Simulation summary

Q: What does r2SCAN give for the (10-12) face of La<sub>3</sub>Al<sub>4</sub>Si<sub>6</sub> (space group P-3m1, No. 164)?
A: The E<sub>vac</sub> − E<sub>F</sub> is 3.56 eV.

Q: What does r2SCAN give for the (001) face of Mo<sub>4</sub>N<sub>3</sub> (space group C2/m, No. 12)?
A: The E<sub>vac</sub> − E<sub>F</sub> is 4.20 eV.

Q: What does r2SCAN give for the (107) face of Th<sub>3</sub>Cu<sub>4</sub>P<sub>4</sub>O<sub>2</sub> (space group I4/mmm, No. 139)?
A: The E<sub>vac</sub> − E<sub>F</sub> is 3.62 eV.

Q: What does r2SCAN give for the (102) surface of TiVAl2 (space group P4/mmm)?
A: The E<sub>vac</sub> − E<sub>F</sub> is 4.41 eV.

Task: estimate the r2SCAN result for the (11-22) surface of Mg2Cu3Si (space group P63/mmc).
Answer: E<sub>vac</sub> − E<sub>F</sub> 4.21 eV

Q: What does r2SCAN give for the (001) surface of Nb5GaC2 (space group Immm)?
A: The E<sub>vac</sub> − E<sub>F</sub> is 4.28 eV.

Q: What does r2SCAN give for the (111) face of Ag<sub>8</sub>In<sub>3</sub> (space group C2/m, No. 12)?
A: The E<sub>vac</sub> − E<sub>F</sub> is 4.21 eV.

Task: estimate the r2SCAN result for the (100) face of Na<sub>23</sub>Ba<sub>6</sub>Ag (space group Fm-3m, No. 225).
Answer: E<sub>vac</sub> − E<sub>F</sub> 2.61 eV

Q: What does r2SCAN+rVV10 give for the (20-21) surface of ZrRuAs (space group P-62m)?
A: The E<sub>vac</sub> − E<sub>F</sub> is 4.04 eV.

Q: What does r2SCAN give for the (311) face of Sc<sub>2</sub>OsZn (space group Fm-3m, No. 225)?
A: The E<sub>vac</sub> − E<sub>F</sub> is 3.54 eV.

Q: What does PBEsol give for the (001) face of YZrBi (space group I4/mmm, No. 139)?
A: The E<sub>vac</sub> − E<sub>F</sub> is 2.57 eV.

Task: estimate the r2SCAN result for the (100) face of KB<sub>6</sub> (space group Pm-3m, No. 221).
Answer: E<sub>vac</sub> − E<sub>F</sub> 1.74 eV

Q: What does r2SCAN+rVV10 give for the (11-22) face of Hf<sub>5</sub>AgSn<sub>3</sub> (space group P6<sub>3</sub>/mcm, No. 193)?
A: The E<sub>vac</sub> − E<sub>F</sub> is 4.14 eV.

Task: estimate the r2SCAN result for the (10-12) surface of TlZrTe2 (space group P-3m1).
Answer: E<sub>vac</sub> − E<sub>F</sub> 3.86 eV

Task: estimate the r2SCAN result for the (112) face of ScCo<sub>2</sub>Ni<sub>2</sub>InSn<sub>2</sub> (space group P-4m2, No. 115).
Answer: E<sub>vac</sub> − E<sub>F</sub> 4.25 eV

Task: estimate the r2SCAN result for the (130) face of Ti<sub>3</sub>CP (space group Cmcm, No. 63).
Answer: E<sub>vac</sub> − E<sub>F</sub> 4.01 eV